Compound & Case & Theory & Shortest In–Cu interatomic distance involving the solute [Å] & Shortest In–Al interatomic distance involving the solute [Å] & q$_{Bader}$ of the In solute [e] & Voronoi atomic volume of segregated In [Å3] \\
\hline
In substituting for Al at the (211) twin boundary in θ-CuAl$_2$ & site of lowest segregation energy, one solute atom per 0.74 nm² & r2SCAN & 2.61 & 2.81 & -0.17 & 17.9 \\